DFT results

amorphous InZnO_x (In/Zn = 2/1), O atom (of a hydroxyl; neighbours In at 2.20 Å (which has 5 O), In at 2.32 Å (6 O), In at 2.41 Å (6 O); H at 1.027 Å; 1.03 Å from the defect) at an O vacancy holding two H (charge +2; as one H on metal and a hydroxyl; the missing O was bonded to 2 In and 2 Zn; nearest metals Zn at 2.2 Å, In at 2.2 Å, Zn at 2.3 Å, In at 2.6 Å and In at 2.9 Å) | r2SCAN (remark: such values missed their lab check; a learned potential made the glass; includes a lasting rearrangement of the glass; the sign means little, as η is near 1) | ¹⁷O quadrupole coupling C_Q (eQV_zz/h): 3.18 MHz | ηQ: 0.74